First-principles data

a free-standing (010) film of 6 cation layers cut from polar orthorhombic (Pca21) Hf0.5Zr0.5O2 (polar axis c, Hf and Zr in alternate planes, 2×1 cell, bare, doped with 1 Ti for Hf per 53 Å² cell, dopants in the outermost cation layer) was studied in LDA on r2SCAN+rVV10 geometries (remark: not checked against measurements), where its solution energy (taking up rutile TiO2 and giving off monoclinic HfO2) equals -0.579 eV per Ti and its change on doping in the vacuum-level step (face near the dopants minus far face) equals -0.17 eV.
Within LDA on r2SCAN+rVV10 geometries, an M-phase (P21/c) HfO$_2$ (111) film with 6 layers of metal ions and vacuum on both sides (bare surfaces, 1 Ti at Hf sites per 49 Å² cell, dopants in the central layers, away from both surfaces) (remark: not checked against measurements) is found to have a solution energy (taking up rutile TiO2 and giving off monoclinic HfO2) of 0.260 eV per Ti and a magnitude of the change on doping in the vacuum-level step of 0.18 eV.